| Crystal | Method | n-type Schottky barrier [eV] |
|---|---|---|
| Os(0001) in contact with La2SiO5(−101) | r2SCAN+rVV10 with HSE06 band edges | 3.24 |
| Pb(001) on LiTaO3(10−10) (lithium niobate structure) | r2SCAN+rVV10 with HSE06 band edges | 0.75 |